Computed values

WC run on ordered Hg0.2Zn0.8Te (R3m) finished: computed smallest direct gap = 0.478 eV
r²SCAN run on Sc8BiSbTe6 (Fmm2), ε_[010] = +2%, uniaxial finished: volume = 26.2 Å³/atom
GGA-PBEsol run on ordered In0.25Al0.75P0.75As0.25 (Pmm2) finished: computed band gap = 1.27 eV
PET-OMat-S (machine-learned potential) run on BaBiCuTe2Se (Cmc21) (remark: without LO-TO splitting) finished: highest zone-center phonon = 151 cm-1
HSE06+D3(BJ) run on AgH4C2N3O2 (P21/c) finished: computed band gap = 3.81 eV
r²SCAN run on Ca2WInO6 (Fm-3m), 6 GPa finished: computed band gap = 0.00 eV
MACE-MPA-0 (machine-learned potential) run on VCrMo2C2N2 (P-3m1) (remark: without LO-TO splitting) finished: highest zone-center phonon = 636 cm-1
TASK run on ZrGe2O6 (P-31m) (remark: doubtful) finished: electron effective mass = 0.94 m_e
r²SCAN run on Ta6CrMo5 (Immm) finished: density of states within about 0.4 eV of the Fermi level = 0.809 states/eV per atom
GGA-PBEsol run on CaTaNO2 (P4/mmm) finished: bulk modulus = 213 GPa
HSE06+D3 run on Ga7AlTe2Se6 (P3m1), at 6 GPa finished: computed band gap = 1.02 eV
WC run on Cu3Au-type CrPt3, biaxial ε∥ = -3%, (110) plane finished: magnetic moment = 0.67 μB/atom [experiment: unstrained CrPt3 (Cu3Au type, Pm-3m): saturation moment per atom 0.545 μB (0 K, ordered state)]
MACE-MPA-0 (machine-learned potential) run on CoNi3Cu4 (R3m) (remark: without LO-TO splitting) finished: highest zone-center phonon = 264 cm-1
PET-OMat-S (machine-learned potential) run on Ir2CoNiSi2 (P3m1) (remark: without LO-TO splitting) finished: highest zone-center phonon = 368 cm-1
r²SCAN run on Sc4Ge2N (I4/mmm) finished: lattice constant a = 4.249 Å, lattice constant c = 14.24 Å, density = 4.380 g/cm³, mean distance to the nearest neighbour = 2.372 Å
PET-OMAD-S (machine-learned potential) run on TiNbSn2As2 (P4mm) (remark: without LO-TO splitting) finished: highest zone-center phonon = 283 cm-1
BEEF-vdW run on Mo5Ru3Ni2 (Cm), 2.5 GPa finished: density of states within about 0.2 eV of the Fermi level = 0.955 states/eV per atom
LDA run on Lu3PbC (Pm-3m) finished: volume = 20.2 Å³/atom
GGA-PBEsol run on Ti4Mn2Ir4NiPtAl4 (I-42m), lattice fixed to that of Hf4Mn2Ir4NiPtAl4 finished: density of states within about 0.4 eV of the Fermi level = 0.455 states/eV per atom
MS-B86bl run on CH7Ga3O (P-1) (remark: doubtful: it includes the strain energy of another functional's geometry) finished: formation energy = 0.15 eV/atom
SevenNet-l3i5 (machine-learned potential) run on SrLa2PbO6 (R-3) (remark: without LO-TO splitting) finished: highest zone-center phonon = 526 cm-1
SCAN run on Hg8Ag (I4/mmm) finished: computed band gap = 0.00 eV
LDA run on CrRh3 (Pm-3m), biaxial ε∥ = +1%, (001) plane finished: orbital moment of the most magnetic element = -0.009 μB, energy relative to the unstrained cell = 4.009 meV/atom, mean in-plane stress, positive in tension = 4.853 GPa
r²SCAN run on Ti4MnPd3 (P4/mmm) finished: volume = 14.8 Å³/atom